Computed values

ωB97X-D3(BJ) predicts that the transition state of the gas-phase reaction HfCp2Cl2 + Si(NH2)4 → Hf(NHSi(NH2)3)CpCl2 + CpH (singlet path; second reactant: a molecular model of an amino group; surface modeled: silicon nitride) (remark: another of the model's groups binds in the highest saddle, which may lie too low) has a Hf-C distance (breaking bond) of 2.94 Å, a Hf-C Mayer bond order (breaking bond) of 0.55, a H-N distance (breaking bond) of 1.40 Å, a H-N Mayer bond order (breaking bond) of 0.32, a Hf-N distance (forming bond) of 2.20 Å and a Hf-N Mayer bond order (forming bond) of 0.71.
PBE0-D3(BJ) gives gaseous Hf(tBu)(OMe)3 a Hf-C distance (centre to ligand) of 2.235 Å, a Hf-O distance (centre to ligand) of 1.912 Å, an intrinsic atomic orbital charge on the central Hf of 1.50 e and a Bader charge on the central Hf of 2.54 e.
ωB97X-D3(BJ) predicts that the transition state of the gas-phase reaction HfCp2Cl2 + SiF(OH)(OSiH3)2 → Hf(OSiF(OSiH3)2)CpCl2 + CpH (singlet path; second reactant: a molecular model of a silanol beside a fluoride; surface modeled: silica) has a Hf-C distance (breaking bond) of 2.54 Å, a Hf-C Mayer bond order (breaking bond) of 0.78, a H-O distance (breaking bond) of 1.27 Å, a H-O Mayer bond order (breaking bond) of 0.33, a Hf-O distance (forming bond) of 2.10 Å and a Hf-O Mayer bond order (forming bond) of 0.59.
ωB97X-D3(BJ) gives the transition state of the gas-phase reaction Hf(CH3O)(MeCp)2(CH3) + HOSiH2OSiH2OH → Hf(OSiH2OSiH2OH)(CH3O)(MeCp)(CH3) + MeCpH (singlet path; second reactant: a molecular model of a pair of neighbouring silanols; surface modeled: silica; MeCpH: 1-methylcyclopentadiene) a Hf-C distance (breaking bond) of 2.57 Å, a Hf-C Mayer bond order (breaking bond) of 0.81, a H-O distance (breaking bond) of 1.26 Å, a H-O Mayer bond order (breaking bond) of 0.35, a Hf-O distance (forming bond) of 2.15 Å and a Hf-O Mayer bond order (forming bond) of 0.54.
PBE0-D3(BJ) gives gaseous Hf(vinyl)Cl3 a Hf-C distance (centre to ligand) of 2.157 Å, a Hf-Cl distance (centre to ligand) of 2.311 Å, an intrinsic atomic orbital charge on the central Hf of 1.28 e and a Bader charge on the central Hf of 2.38 e.
ωB97X-D3(BJ) gives the transition state of the gas-phase reaction Hf(MeCp)2(CH3)2 + B(OH)(OSiH3)2 → Hf(OB(OSiH3)2)(MeCp)(CH3)2 + MeCpH (singlet path; second reactant: a molecular model of boron's hydroxyl; surface modeled: silica; MeCpH: 1-methylcyclopentadiene) a Hf-C distance (breaking bond) of 2.63 Å, a Hf-C Mayer bond order (breaking bond) of 0.69, a H-O distance (breaking bond) of 1.25 Å, a H-O Mayer bond order (breaking bond) of 0.30, a Hf-O distance (forming bond) of 2.18 Å and a Hf-O Mayer bond order (forming bond) of 0.43.
ωB97X-D3(BJ) predicts that the transition state of the gas-phase reaction HfCp2Cl2 + cyclo[NHSiH2NHSiH2] → Hf(cyclo[NSiH2NHSiH2])CpCl2 + CpH (singlet path; second reactant: a molecular model of a silazane ring of two Si; surface modeled: silicon nitride) has a Hf-C distance (breaking bond) of 2.67 Å, a Hf-C Mayer bond order (breaking bond) of 0.63, a H-N distance (breaking bond) of 1.45 Å, a H-N Mayer bond order (breaking bond) of 0.25, a Hf-N distance (forming bond) of 2.14 Å and a Hf-N Mayer bond order (forming bond) of 0.75.
ωB97X-D3(BJ) predicts that the reactant complex of the gas-phase reaction Hf(CH3O)3Cp + Si(OH)(NH2)3 → Hf(OSi(NH2)3)(CH3O)3 + CpH (singlet; second reactant: a molecular model of a silanol on nitride; surface modeled: silicon nitride) has a Hf-C distance (bond that the reaction breaks) of 2.53 Å, a Hf-C Mayer bond order (bond that the reaction breaks) of 1.61, a H-O distance (bond that the reaction breaks) of 0.99 Å, a H-O Mayer bond order (bond that the reaction breaks) of 0.85, a Hf-O distance (bond that the reaction forms) of 3.84 Å and a Hf-O Mayer bond order (bond that the reaction forms) of 0.00.
PBE0-D3(BJ) gives gaseous Hf(CH2Ph)Cl3 a Hf-C distance (centre to ligand) of 2.214 Å, a shortest Hf-Cl distance (centre to ligand) of 2.319 Å, a longest Hf-Cl distance (centre to ligand) of 2.341 Å, an intrinsic atomic orbital charge on the central Hf of 1.27 e and a Bader charge on the central Hf of 2.37 e.
ωB97X-D3(BJ) gives the transition state of the gas-phase reaction Hf(CH3)2Cp2 + C6H5OH → Hf(OC6H5)(CH3)Cp2 + CH4 (singlet path; second reactant: a molecular model of a phenolic hydroxyl; surface modeled: an oxidised carbon mask, or a resist) a Hf-C distance (breaking bond) of 2.56 Å, a Hf-C Mayer bond order (breaking bond) of 0.64, a H-O distance (breaking bond) of 1.11 Å, a H-O Mayer bond order (breaking bond) of 0.56, a Hf-O distance (forming bond) of 2.35 Å and a Hf-O Mayer bond order (forming bond) of 0.34.
ωB97X-D3(BJ) predicts that the gas-phase reaction Hf(CH3O)(MeCp)2(CH3) + B(OH)(OSiH3)2 → Hf(OB(OSiH3)2)(CH3O)(MeCp)(CH3) + MeCpH (second reactant: a molecular model of boron's hydroxyl; surface modeled: silica; MeCpH: 1-methylcyclopentadiene) has a Hf-C distance (reacting bond in the first reactant) of 2.50 Å, a Hf-C Mayer bond order (reacting bond in the first reactant) of 1.63, a Hirshfeld charge on the Hf in the first reactant of 0.56 e, a H-O distance (reacting bond in the second reactant) of 0.96 Å and a H-O Mayer bond order (reacting bond in the second reactant) of 0.91.
ωB97X-D3(BJ) predicts that the transition state of the gas-phase reaction Hf(MeCp)2(CH3)2 + cyclo[NHSiH2NHSiH2] → Hf(cyclo[NSiH2NHSiH2])(MeCp)(CH3)2 + MeCpH (singlet path; second reactant: a molecular model of a silazane ring of two Si; surface modeled: silicon nitride; MeCpH: 1-methylcyclopentadiene) has a Hf-C distance (breaking bond) of 2.74 Å, a Hf-C Mayer bond order (breaking bond) of 0.57, a H-N distance (breaking bond) of 1.40 Å, a H-N Mayer bond order (breaking bond) of 0.28, a Hf-N distance (forming bond) of 2.19 Å and a Hf-N Mayer bond order (forming bond) of 0.63.
ωB97X-D3(BJ) gives the product complex of the gas-phase reaction HfCpCl3 + Si(CH3)(OSiH3)3 → Hf(CH3)Cl3 + Si(OSiH3)3(cyclo[CHCHCHCHCH]) (singlet; second reactant: a molecular model of a methyl; surface modeled: a low-k organosilicate) a Hf-C distance (bond that the reaction breaks) of 4.44 Å, a Hf-C Mayer bond order (bond that the reaction breaks) of 0.00, a Si-C distance (bond that the reaction breaks) of 3.40 Å, a Si-C Mayer bond order (bond that the reaction breaks) of 0.03, a Hf-C distance (bond that the reaction forms) of 2.24 Å and a Hf-C Mayer bond order (bond that the reaction forms) of 1.07.
ωB97X-D3(BJ) predicts that the gas-phase reaction Hf(CH3O)(MeCp)2(CH3) + cyclo[CH2SiH2CH2SiH2] → Hf(CH2SiH2CH2SiH2CH3)(CH3O)(MeCp)2 (second reactant: a molecular model of a carbosilane ring of two Si; surface modeled: a low-k organosilicate) has a Hf-C distance (reacting bond in the first reactant) of 2.27 Å, a Hf-C Mayer bond order (reacting bond in the first reactant) of 1.07, a Hirshfeld charge on the Hf in the first reactant of 0.56 e, a Si-C distance (reacting bond in the second reactant) of 1.89 Å, a Si-C Mayer bond order (reacting bond in the second reactant) of 1.03 and a Hirshfeld charge on the Si at the reaction site in the second reactant of 0.34 e.
ωB97X-D3(BJ) predicts that the transition state of the gas-phase reaction Hf(CH3O)(MeCp)2(CH3) + Si(NH2)4 → Hf(NHSi(NH2)3)(CH3O)(MeCp)(CH3) + MeCpH (singlet path; second reactant: a molecular model of an amino group; surface modeled: silicon nitride; MeCpH: 1-methylcyclopentadiene) (remark: another of the model's groups binds in the highest saddle, which may lie too low) has a Hf-C distance (breaking bond) of 3.31 Å, a Hf-C Mayer bond order (breaking bond) of 0.34, a H-N distance (breaking bond) of 1.35 Å, a H-N Mayer bond order (breaking bond) of 0.35, a Hf-N distance (forming bond) of 2.25 Å and a Hf-N Mayer bond order (forming bond) of 0.62.
ωB97X-D3(BJ) predicts that the gas-phase reaction Hf(CH3)2Cp2 + Si(NH2)4 → Hf(NHSi(NH2)3)(CH3)Cp2 + CH4 (second reactant: a molecular model of an amino group; surface modeled: silicon nitride) has a Hf-C distance (reacting bond in the first reactant) of 2.25 Å, a Hf-C Mayer bond order (reacting bond in the first reactant) of 1.07, a Hirshfeld charge on the Hf in the first reactant of 0.53 e, a H-N distance (reacting bond in the second reactant) of 1.01 Å and a H-N Mayer bond order (reacting bond in the second reactant) of 0.95.
ωB97X-D3(BJ) gives gaseous Hf(iPr)Cl3⁺ (doublet, cation of: trichloro(isopropyl)hafnium) a Hf-C distance (center to ligand) of 2.383 Å, a Hf-Cl distance (center to ligand) of 2.279 Å, a smallest C-Hf-Cl angle of 100 degrees, a largest C-Hf-Cl angle of 110 degrees, a smallest Cl-Hf-Cl angle of 111 degrees and a largest Cl-Hf-Cl angle of 115 degrees.
ωB97X-D3(BJ) predicts that the gas-phase reaction Hf(CH3)2Cp2 + cyclo[CH2SiH2CH2SiH2] → Hf(CH2SiH2CH2SiH2CH3)(CH3)Cp2 (second reactant: a molecular model of a carbosilane ring of two Si; surface modeled: a low-k organosilicate) has a Hf-C distance (reacting bond in the first reactant) of 2.25 Å, a Hf-C Mayer bond order (reacting bond in the first reactant) of 1.07, a Hirshfeld charge on the Hf in the first reactant of 0.53 e, a Si-C distance (reacting bond in the second reactant) of 1.89 Å, a Si-C Mayer bond order (reacting bond in the second reactant) of 1.03 and a Hirshfeld charge on the Si at the reaction site in the second reactant of 0.34 e.
ωB97X-D3(BJ) gives the gas-phase reaction HfCpCl3 + SiCl(OSiH3)3 → HfCl4 + Si(OSiH3)3(cyclo[CHCHCHCHCH]) (second reactant: a molecular model of a chloride; surface modeled: silica) a Hf-C distance (reacting bond in the first reactant) of 2.47 Å, a Hf-C Mayer bond order (reacting bond in the first reactant) of 1.82, a Hirshfeld charge on the Hf in the first reactant of 0.56 e, a Si-Cl distance (reacting bond in the second reactant) of 2.06 Å, a Si-Cl Mayer bond order (reacting bond in the second reactant) of 1.12 and a Hirshfeld charge on the Si at the reaction site in the second reactant of 0.57 e.
ωB97X-D3(BJ) predicts that the gas-phase reaction HfCp2Cl2 + SiH3NHSiH3 → Hf(N(SiH3)2)CpCl2 + CpH (second reactant: a molecular model of an imide bridge; surface modeled: silicon nitride) has a Hf-C distance (reacting bond in the first reactant) of 2.48 Å, a Hf-C Mayer bond order (reacting bond in the first reactant) of 1.80, a Hirshfeld charge on the Hf in the first reactant of 0.51 e, a H-N distance (reacting bond in the second reactant) of 1.01 Å and a H-N Mayer bond order (reacting bond in the second reactant) of 0.91.
ωB97X-D3(BJ) predicts that the gas-phase reaction HfCp2Cl2 + SiH(NH2)3 → HfHCpCl2 + Si(NH2)3(cyclo[CHCHCHCHCH]) (second reactant: a molecular model of a hydride on nitride; surface modeled: silicon nitride) has a Hf-C distance (reacting bond in the first reactant) of 2.48 Å, a Hf-C Mayer bond order (reacting bond in the first reactant) of 1.80, a Hirshfeld charge on the Hf in the first reactant of 0.51 e, a Si-H distance (reacting bond in the second reactant) of 1.49 Å, a Si-H Mayer bond order (reacting bond in the second reactant) of 0.95 and a Hirshfeld charge on the Si in the second reactant of 0.42 e.
ωB97X-D3(BJ) predicts that the gas-phase reaction Hf(CH3O)(MeCp)2(CH3) + cyclo[NHSiH2NHSiH2] → Hf(NHSiH2NHSiH2CH3)(CH3O)(MeCp)2 (second reactant: a molecular model of a silazane ring of two Si; surface modeled: silicon nitride) has a Hf-C distance (reacting bond in the first reactant) of 2.27 Å, a Hf-C Mayer bond order (reacting bond in the first reactant) of 1.07 and a Hirshfeld charge on the Hf in the first reactant of 0.56 e.
ωB97X-D3(BJ) gives an intermediate of the gas-phase reaction HfCpCl3 + HOSiH2OSiH2OH → Hf(OSiH2OSiH2OH)Cl3 + CpH (singlet, whose only reacting bonds are the old Hf-C and the old H-O and the new Hf-O and the new H-C; path: direct proton transfer from the second OH; second reactant: a molecular model of a pair of neighbouring silanols; surface modeled: silica) a Hf-C distance (bond that the reaction breaks) of 2.89 Å, a Hf-C Mayer bond order (bond that the reaction breaks) of 0.35, a H-O distance (shorter bond that the reaction breaks) of 0.97 Å, a H-O Mayer bond order (shorter bond that the reaction breaks) of 0.89, a H-O distance (longer bond that the reaction breaks) of 2.65 Å and a H-O Mayer bond order (longer bond that the reaction breaks) of 0.00.
ωB97X-D3(BJ) predicts that gaseous Hf(CH2SiMe3)Cl3 (name: trichloro(trimethylsilylmethyl)hafnium) has a Hf-C distance (center to ligand) of 2.149 Å, a Hf-Cl distance (center to ligand) of 2.333 Å, a smallest C-Hf-Cl angle of 106 degrees, a largest C-Hf-Cl angle of 108 degrees, a smallest Cl-Hf-Cl angle of 111 degrees and a largest Cl-Hf-Cl angle of 114 degrees.
ωB97X-D3(BJ) predicts that the reactant complex of the gas-phase reaction HfCp2Cl2 + HOSiH2OSiH2OH → Hf(OSiH2OSiH2OH)CpCl2 + CpH (singlet; second reactant: a molecular model of a pair of neighbouring silanols; surface modeled: silica) has a Hf-C distance (bond that the reaction breaks) of 2.46 Å, a Hf-C Mayer bond order (bond that the reaction breaks) of 1.96, a H-O distance (bond that the reaction breaks) of 0.97 Å, a H-O Mayer bond order (bond that the reaction breaks) of 0.89, a Hf-O distance (bond that the reaction forms) of 4.17 Å and a Hf-O Mayer bond order (bond that the reaction forms) of 0.03.
ωB97X-D3(BJ) predicts that the transition state of the gas-phase reaction Hf(CH3)2Cp2 + SiH3OH → Hf(OSiH3)(CH3)2Cp + CpH (singlet path; second reactant: a molecular model of a lone silanol, in its smallest model; surface modeled: silica) has a Hf-C distance (breaking bond) of 2.63 Å, a Hf-C Mayer bond order (breaking bond) of 0.68, a H-O distance (breaking bond) of 1.25 Å, a H-O Mayer bond order (breaking bond) of 0.35, a Hf-O distance (forming bond) of 2.12 Å and a Hf-O Mayer bond order (forming bond) of 0.54.
ωB97X-D3(BJ) gives the transition state of the gas-phase reaction Hf(CH3O)3Cp + Si(OH)(NH2)3 → Hf(OSi(NH2)3)(CH3O)3 + CpH (singlet path; second reactant: a molecular model of a silanol on nitride; surface modeled: silicon nitride) (remark: another of the model's groups binds in the highest saddle, which may lie too low) a Hf-C distance (breaking bond) of 2.70 Å, a Hf-C Mayer bond order (breaking bond) of 0.50, a H-O distance (breaking bond) of 1.27 Å, a H-O Mayer bond order (breaking bond) of 0.35, a Hf-O distance (forming bond) of 2.17 Å and a Hf-O Mayer bond order (forming bond) of 0.56.
ωB97X-D3(BJ) predicts that the gas-phase reaction Hf(CH3O)(MeCp)2(CH3) + HOSiH2OSiH2OH → Hf(OSiH2OSiH2OH)(CH3O)(MeCp)(CH3) + MeCpH (second reactant: a molecular model of a pair of neighbouring silanols; surface modeled: silica; MeCpH: 1-methylcyclopentadiene) has a Hf-C distance (reacting bond in the first reactant) of 2.50 Å, a Hf-C Mayer bond order (reacting bond in the first reactant) of 1.63, a Hirshfeld charge on the Hf in the first reactant of 0.56 e, a H-O distance (reacting bond in the second reactant) of 0.97 Å and a H-O Mayer bond order (reacting bond in the second reactant) of 0.93.
ωB97X-D3(BJ) gives gaseous HfMe2⁻ (doublet, anion of: dimethylhafnium) a Hf-C distance (center to ligand) of 2.241 Å and a C-Hf-C angle of 133 degrees.
ωB97X-D3(BJ) gives gaseous HfEtCl⁻ (doublet, anion of: chloro(ethyl)hafnium) a Hf-C distance (center to ligand) of 2.195 Å, a Hf-Cl distance of 2.432 Å and a C-Hf-Cl angle of 149 degrees.
ωB97X-D3(BJ) predicts that the gas-phase reaction HfCp2Cl2 + Si(NH2)4 → Hf(NHSi(NH2)3)CpCl2 + CpH (second reactant: a molecular model of an amino group; surface modeled: silicon nitride) has a Hf-C distance (reacting bond in the first reactant) of 2.48 Å, a Hf-C Mayer bond order (reacting bond in the first reactant) of 1.80, a Hirshfeld charge on the Hf in the first reactant of 0.51 e, a H-N distance (reacting bond in the second reactant) of 1.01 Å and a H-N Mayer bond order (reacting bond in the second reactant) of 0.95.
ωB97X-D3(BJ) predicts that the gas-phase reaction HfCpCl3 + SiH(NH2)3 → HfHCl3 + Si(NH2)3(cyclo[CHCHCHCHCH]) (second reactant: a molecular model of a hydride on nitride; surface modeled: silicon nitride) has a Hf-C distance (reacting bond in the first reactant) of 2.47 Å, a Hf-C Mayer bond order (reacting bond in the first reactant) of 1.82, a Hirshfeld charge on the Hf in the first reactant of 0.56 e, a Si-H distance (reacting bond in the second reactant) of 1.49 Å, a Si-H Mayer bond order (reacting bond in the second reactant) of 0.95 and a Hirshfeld charge on the Si in the second reactant of 0.42 e.